(11-20)-oriented rhombohedral Ca2N surface (R-3m), 7.1 Å slab
functional: LDA
remark: doubtful: it includes the strain energy of another functional's geometry
surface energy per unit area: 0.90 J/m²

(111)-oriented cubic PdRu3 surface (Pm-3m), 4.4 Å slab
functional: PBEsol
surface energy per unit area: 2.29 J/m²

(001)-oriented KCl surface, 9.4 Å slab
functional: PBEsol
surface energy per unit area: 0.13 J/m²
experiment: surface energy = 0.11 J/m² ((001) face, extrapolated to 0 K, cleavage or contact angle)

(100)-oriented monoclinic Nb2W3Mo2 surface (C2/m), 14.8 Å slab
functional: PBEsol
remark: doubtful: it includes the strain energy of another functional's geometry
surface energy per unit area: 3.41 J/m²

(001)-oriented orthorhombic NiSi surface (Pmmn), 14.0 Å slab
functional: PBE
remark: doubtful: it includes the strain energy of another functional's geometry
surface energy per unit area: 1.87 J/m²

(10-10)-oriented trigonal Hf2TiC3 surface (P-3m1), 5.5 Å slab
functional: LDA
remark: doubtful: it includes the strain energy of another functional's geometry
surface energy per unit area: 4.13 J/m²

(11-20)-oriented rhombohedral ordered ZnS0.5Se0.5 surface (R3m), 5.8 Å slab
functional: PBEsol
surface energy per unit area: 0.48 J/m²

(010)-oriented orthorhombic ordered Hf0.5Ti0.5Ge surface (Amm2), 3.8 Å slab
functional: PET-MAD-S 1.6 (machine-learned potential)
surface energy per unit area: 1.65 J/m²

(11-20)-oriented rhombohedral TiNbCN surface (R3m), 4.6 Å slab
functional: PET-OMAD-S (machine-learned potential)
surface energy per unit area: 3.26 J/m²

(110)-oriented tetragonal ThGe2 surface (I4_1/amd), 7.1 Å slab
functional: r2SCAN+SOC
remark: doubtful: it includes the strain energy of another functional's geometry
surface energy per unit area: 0.89 J/m²

(11-20)-oriented hexagonal MnCo surface (P-6m2), 6.1 Å slab
functional: LDA
remark: doubtful: it includes the strain energy of another functional's geometry
surface energy per unit area: 4.16 J/m²

BaPb3 (R-3m), (0001) surface, 14.2 Å film
functional: r2SCAN
remark: doubtful: it includes the strain energy of another functional's geometry
surface energy per unit area: 0.38 J/m²